First-principles data

We ran r²SCAN+D3(BJ) on a Se substitutional on Te (Se(Te)) (site 8 of 8) in TiHf2NbTe8 (No. 1) (1 in 16) and found that its energy of substitution is -0.74 eV. We ran r²SCAN+rVV10 on an Al substitutional on Ga (Al(Ga)) in Ti2GaN (No. 194) (1 in 8) and found that its energy of substitution is 0.21 eV. We ran r²SCAN+SOC on a Hg substitutional on Zn (Hg(Zn)) (next to 2 Zn) in Sr3Zn3Ga (No. 2) (1 in 12) (remark: doubtful: it includes the strain energy of another functional's geometry) and found that its energy of substitution is -0.85 eV. When an Au substitutional on Mg (Au(Mg)) in MgZn3SSe3 (No. 8) (1 in 4) is calculated with mBEEF (remark: doubtful: it includes the strain energy of another functional's geometry), the energy of substitution is 4.03 eV. When Na substituting for Ca in CaGa4 (I4/mmm) (1 in 9) is calculated with PET-OMat-S (machine-learned potential), the energy of substitution is 1.12 eV. When a Fe substitutional on Ru (Fe(Ru)) in KRuO3 (No. 166) (1 in 8) is calculated with AM05 (remark: doubtful: it includes the strain energy of another functional's geometry), the energy of substitution is -0.43 eV. We ran SevenNet-l3i5 (machine-learned potential) on a Sb substitutional on Cu (Sb(Cu)) in hexagonal delafossite YCuO2 (1 in 8) and found that its energy of substitution is 1.29 eV. We ran PBEsol on Mg substituting for Sc in ScTiNi (P-62m) (1 in 9) and found that its energy of substitution is 0.58 eV.